Calculated properties

We ran Meep, on r²SCAN+rVV10 on NaNd3Te4 (space group P6_3/mmc) and found that its wire-grid extinction ratio at 193 nm is 21.3 dB and its wire-grid transmittance at 193 nm is 29 %.
We ran Meep, on r²SCAN on LaGa2Al2 (space group I4/mmm) and found that its wire-grid extinction ratio at 193 nm is 9.5 dB and its wire-grid transmittance at 193 nm is 29 %.
When Sc2SiS (space group I4_1/amd) is calculated with Meep, on r²SCAN, the wire-grid extinction ratio at 193 nm is 23.8 dB and the wire-grid transmittance at 193 nm is 28 %.
We ran Meep, on r²SCAN+U with the gap of HSE06 on Cu5V2O10 (space group P2_1/c) (gap: HSE06, wavelength: 193, period: 100, width: 30, height: 75) and found that its wire-grid extinction ratio at 193 nm is 16.3 dB and its wire-grid transmittance at 193 nm is 53 %.
We ran Meep, on r²SCAN on BaZnSn (space group P6_3/mmc) and found that its wire-grid extinction ratio at 193 nm is 10.3 dB and its wire-grid transmittance at 193 nm is 26 %.
When pyrophanite (MnTiO3) (space group R-3) is calculated with Meep, on r²SCAN+U with the gap of HSE06, the wire-grid extinction ratio at 193 nm is 34.7 dB and the wire-grid transmittance at 193 nm is 26 %.
When Pa2Os6B (space group Fm-3m) is calculated with Meep, on r²SCAN, the wire-grid extinction ratio at 193 nm is 21.0 dB and the wire-grid transmittance at 193 nm is 37 %.
We ran an index that was given by hand on Cu2GaAlSe4 (space group I-4) (gap: HSE06, wavelength: 193, period: 100, width: 30, height: 150) (remark: with an index that was given by hand) and found that its wire-grid extinction ratio at 193 nm is 27.8 dB, its wire-grid transmittance at 193 nm is 28 %, its film's refractive index n at 193 nm is 2.15 and its film's extinction coefficient k at 193 nm is 1.82.
When Ni6H (space group P-3m1) is calculated with Meep, on r²SCAN, the wire-grid extinction ratio at 193 nm is 12.9 dB and the wire-grid transmittance at 193 nm is 25 %.
We ran Meep, on r²SCAN on half-Heusler MgCuBi (space group F-43m) and found that its wire-grid extinction ratio at 193 nm is 9.0 dB and its wire-grid transmittance at 193 nm is 27 %.
We ran Meep, on r²SCAN with the gap of G0W0 from r²SCAN on LiCaMgSiN3 (space group C2/m) (gap: G0W0, wavelength: 193, period: 100, width: 30, height: 150) and found that its wire-grid extinction ratio at 193 nm is 17.3 dB and its wire-grid transmittance at 193 nm is 26 %.
We ran Meep, on r²SCAN with the gap of HSE06 on GeP4S7 (space group P-3m1) and found that its wire-grid extinction ratio at 193 nm is 15.1 dB and its wire-grid transmittance at 193 nm is 29 %.
We ran Meep, on PBEsol on Y3NiGe2 (space group Pnma) (gap: HSE06, wavelength: 193, period: 100, width: 30, height: 150) and found that its wire-grid extinction ratio at 193 nm is 18.1 dB and its wire-grid transmittance at 193 nm is 31 %.
We ran Meep, on r²SCAN on MgPd7Au4 (space group P-1) and found that its wire-grid extinction ratio at 193 nm is 13.0 dB and its wire-grid transmittance at 193 nm is 24 %.
We ran Meep, on r²SCAN+rVV10 with the gap of HSE06 on BaLu2Te4 (space group Pnma) and found that its wire-grid extinction ratio at 193 nm is 25.1 dB and its wire-grid transmittance at 193 nm is 29 %.
We ran Meep, on r²SCAN on MnNi7 (space group Fm-3m) and found that its wire-grid extinction ratio at 193 nm is 10.2 dB and its wire-grid transmittance at 193 nm is 26 %.
When half-Heusler ScNiSb (space group F-43m) is calculated with Meep, on r²SCAN+rVV10 with the gap of HSE06, the wire-grid extinction ratio at 193 nm is 18.8 dB and the wire-grid transmittance at 193 nm is 31 %.
We ran Meep, on r²SCAN+rVV10 with the gap of HSE06 on alpha-Bi2Te3 and found that its wire-grid extinction ratio at 193 nm is 7.0 dB and its wire-grid transmittance at 193 nm is 22 %.
When In4Se (space group I4/m) is calculated with Meep, on r²SCAN+rVV10, the wire-grid extinction ratio at 193 nm is 4.4 dB and the wire-grid transmittance at 193 nm is 27 %.
We ran Meep, on r²SCAN on Sn3Ge (space group P-4m2) and found that its wire-grid extinction ratio at 193 nm is 7.3 dB and its wire-grid transmittance at 193 nm is 27 %.
When yttrium francisite (YCu3O2(SeO3)2Cl) is calculated with Meep, on r²SCAN+U with the gap of HSE06, the wire-grid extinction ratio at 193 nm is 12.5 dB and the wire-grid transmittance at 193 nm is 49 %.
We ran Meep, on r²SCAN on rock-salt TbBi and found that its wire-grid extinction ratio at 193 nm is 21.1 dB and its wire-grid transmittance at 193 nm is 30 %.
When Sb8Se3 (space group R-3m) is calculated with Meep, on r²SCAN+D4, the wire-grid extinction ratio at 193 nm is 6.7 dB and the wire-grid transmittance at 193 nm is 22 %.
When Li2MgSi (space group P-43m) is calculated with Meep, on r²SCAN with the gap of HSE06, the wire-grid extinction ratio at 193 nm is 5.8 dB and the wire-grid transmittance at 193 nm is 27 %.